First-principles data

With LDA, we obtain for a neutral vacant hafnium site (Va_Hf) in HfZr₂Se₆ (P3̄m1) (36-atom cell, chemical potentials of the pure elements) (remark: doubtful: it includes the strain energy of another functional's geometry) a formation energy of 7.16 eV.

With LDA, we obtain for a neutral copper antisite on the aluminum site (Cu_Al) in Ru₂CoCuAl₈ (P4/mmm) (supercell of 24 atoms) a density of states within about 0.4 eV of the Fermi level of 0.393 states/eV per atom.

Calculations on the (110) surface of NiFe (P4/nmm) (3.5 Å film) with MACE-MPA-0 (machine-learned potential) yield a surface energy of 2.14 J/m².

With MACE-MPA-0 (machine-learned potential), we obtain for Bi₄PO₄Cl (C2/m) a formation energy of -1.02 eV per atom.

Calculations on the (010) tin(II) sulfide surface (Pnma) (6.0 Å thick film) with LDA yield an ionization potential of 4.97 eV. In experiments on SnS (Pnma), the ionisation energy is 4.71 eV (single crystal, 300 K, XPS).

With PBE, we obtain for a neutral Te vacancy (3-fold site) in a sheet of Bi4Te3Se3 (20-atom cell) (remark: doubtful) an ionization potential of 5.04 eV.

Calculations on neutral boron at an interstitial site (Bᵢ) in ScZnSi (P6̄m2) (supercell of 36 atoms) with r2SCAN yield a largest shift of a host atom of 0.320 Å.

With PET-OMat-S (machine-learned potential), we obtain for GeSb₂S₂Te₂ (R3m) (remark: doubtful: it includes the strain energy of another functional's geometry) a formation energy of -0.11 eV per atom.

With PBE, we obtain for the (100) SiSn surface (Pmm2) (H-terminated 6.4 Å slab) an electron affinity of 3.39 eV.

Calculations on a two-dimensional structure of PbSnBr₄ (C2/m) (2L) with rev-vdW-DF2 yield a mean distance to the nearest neighbour of 3.021 Å, a height between the outermost atoms of 9.818 Å and a mean spacing of the layers of 6.403 Å.

With MEAM (force field), we obtain for MnCoNi₆ (P4/mmm) a bulk modulus of 186 GPa.

With PBEsol+U, we obtain for a neutral vacant fluorine site (Va_F) in perovskite potassium nickel trifluoride (Pm3̄m) (supercell of 40 atoms) (remark: doubtful: the moment doesn't fit the electron count, so bands are partly filled on this k-mesh) a net spin moment of the cell of 0.813 μB and a largest spin moment on one atom of 1.814 μB.

Calculations on indium-site magnesium (Mg_In) (site 2 of 2) in In₂GaAl₂P₅ (Cm) (1 out of 6) with PBE yield a lattice constant a of 13.30 Å, a lattice constant b of 3.979 Å, a lattice constant c of 9.848 Å, a mean distance from the doped site to its 4 nearest neighbours of 2.518 Å and a change in volume per atom of -0.513 %.

With PBEsol, we obtain for the (110) TaNbC₂ surface (P4/mmm) (4.5 Å thick film) a work function of 3.44 eV.

Calculations on the (112̄0) CrMoCN surface (P3m1) (4.2 Å thick film) with MACE-MPA-0 (machine-learned potential) yield a surface energy of 2.15 J/m².

With PBEsol, we obtain for the (001) indium(III) antimonide surface (Pa3̄) (7.9 Å thick film) a mean distance to the nearest neighbour of 2.793 Å, a distance between the film's outermost nuclei of 6.637 Å and a shortest distance between two atoms of 2.781 Å.